DFT results

We ran r2SCAN on a (120) slab of bismuth copper sulfide (BiCu3S4) (Pmn21) and found that its surface energy per unit area is 0.31 J/m2.
We ran r2SCAN on the (01-12) surface of Mn2NiPtSb2 (R3m) and found that its surface energy per unit area is 1.19 J/m2.
When a (201) slab of lithium calcium iodide (Li2CaI4) (Cmmm) is calculated with r²SCAN+rVV10, the surface energy per unit area is 0.23 J/m2.
When a (001)-oriented intermetallic Y3Ni2Ga7 surface (Cmmm) (no spin) is calculated with r2SCAN, the surface energy per unit area is 1.43 J/m2.
When a (010) slab of barium hafnium tantalum oxide (Ba3HfTa4O15) (Pc) is calculated with r2SCAN, the surface energy per unit area is 1.27 J/m2.
We ran r2SCAN on a (011) slab of lithium calcium nitride (LiCaN) (Pnma) and found that its surface energy per unit area is 0.77 J/m2.
When a (10-11)-oriented epsilon-iron carbide surface is calculated with r2SCAN, the surface energy per unit area is 2.09 J/m2.
We ran r2SCAN on the (031) surface of SrV2O5 (Pmmn) and found that its surface energy per unit area is 0.99 J/m2.
We ran r²SCAN+U on the (100) surface of YMoO3 (Pnma) and found that its surface energy per unit area is 1.65 J/m2.
We ran r²SCAN+rVV10 on a (11-20)-oriented 1T-SnSeS surface and found that its surface energy per unit area is 0.60 J/m2.
When a (20-23)-oriented intermetallic Cu2ZrSn surface (P63/mmc) is calculated with r2SCAN, the surface energy per unit area is 1.55 J/m2.
We ran r2SCAN on a (131) slab of magnesium phosphide (Mg5P8) (C2/m) and found that its surface energy per unit area is 0.60 J/m2.
When a (100) slab of barium iridium oxide (Ba2Ir3O8) (C2/m) is calculated with r2SCAN, the surface energy per unit area is 0.69 J/m2.
When a (010)-oriented intermetallic UZr3Tc4 surface (Pmmm) is calculated with r2SCAN, the surface energy per unit area is 1.98 J/m2.
When a (010)-oriented intermetallic MnFe4Ga surface (P-1) is calculated with r2SCAN, the surface energy per unit area is 1.98 J/m2.
When a (001)-oriented HT-TbTiGe surface is calculated with r2SCAN, the surface energy per unit area is 0.89 J/m2.
When a (110)-oriented intermetallic Fe2Pt surface (I4/mmm) is calculated with r2SCAN, the surface energy per unit area is 2.00 J/m2.
When a (10-13)-oriented GeSiTe3 surface (P-31m) is calculated with r²SCAN+rVV10, the surface energy per unit area is 0.26 J/m2.
When the (001) surface of Fe13Rh3 (P4/mmm) is calculated with r2SCAN, the surface energy per unit area is 2.57 J/m2.
In experiments on MgAl2O4 (spinel, Fd-3m), the mean surface energy is 1.8 J/m² (surface enthalpy, derived indirectly, oxide melt solution calorimetry). When the (100) surface of MgAl2O4 spinel (Fd-3m) is calculated with r2SCAN (remark: may be polar), the surface energy per unit area is 2.47 J/m2.
We ran r2SCAN on a (10-11) slab of yttrium cobalt boride (Y2Co7B3) (P6/mmm) and found that its surface energy per unit area is 2.43 J/m2.
We ran r²SCAN+rVV10 on a (021) slab of Al5O6(BO3) (Cmc21) (remark: may be polar) and found that its surface energy per unit area is 1.57 J/m2.
We ran r2SCAN on a (151)-oriented intermetallic MnPt5 surface (Cmmm) and found that its surface energy per unit area is 2.01 J/m2.
When a (102)-oriented intermetallic LaAu surface (Pnma) is calculated with r2SCAN, the surface energy per unit area is 0.91 J/m2.
When the (101) surface of δ′-Ti2N (I41/amd) is calculated with r2SCAN, the surface energy per unit area is 2.62 J/m2.
When a (100) slab of cesium silver fluoride (Cs2AgF4) (Cmce) is calculated with r2SCAN, the surface energy per unit area is 0.13 J/m2.
We ran r2SCAN on a (11-23)-oriented intermetallic Ta2MnFe3 surface (P63/mmc) and found that its surface energy per unit area is 2.91 J/m2.
When a (130) slab of C2H6TeI2 (dimethyltellurium diiodide) (C2/c) is calculated with r2SCAN (remark: perhaps lowered by a distortion), the surface energy per unit area is 0.04 J/m2.
We ran r2SCAN on a (411)-oriented intermetallic CaAg9Al2 surface (I41/amd) and found that its surface energy per unit area is 0.98 J/m2.
When a (100)-oriented Si3As4 surface (P-43m) is calculated with r2SCAN, the surface energy per unit area is 0.64 J/m2.
We ran r2SCAN on a (01-12) slab of barium vanadium oxide (Ba5V5O14) (P-3m1) (remark: may be polar) and found that its surface energy per unit area is 0.95 J/m2.
We ran r2SCAN on a (211)-oriented intermetallic Ta2NbOs surface (Fm-3m) and found that its surface energy per unit area is 3.16 J/m2.